According to transition-state theory on optB88-vdW//r2SCAN+rVV10, the reaction [C4H9O3P]H* + MoO2Cl2 → [C4H9O3P]MoO2Cl* + HCl at a full inhibitor layer of butylphosphonic acid (bound by BuPO3H2 + OH* → PC4H10O3* + H2O; 3.4 per nm²), less one molecule per cell, on amorphous SiO2 with 4.1 OH per nm² (1.45 nm² cell, gas at 10 Pa) (remark: not checked against measurements; a chelated product may be lower; one patch of a glass that a learned potential made; the slab has a lower form; with estimated vibrations) has a log10 of the net rate per site in s⁻¹, ignoring competing reactions (250 °C) of 4.1, a log10 of the net rate per site in s⁻¹, ignoring competing reactions (400 °C) of 3.8 and a log10 of the net rate per site in s⁻¹, ignoring competing reactions (550 °C) of 3.5.